DFT results

compound	space group	system	theory	surface energy [J/m2]
(100)-oriented double perovskite Ba2CaO6Re surface	I4/m	thickness t = 11.8 Å	PBEsol	0.98
(110)-oriented manganese mononitride surface	I4/m	thickness t = 15.8 Å	r2SCAN	0.97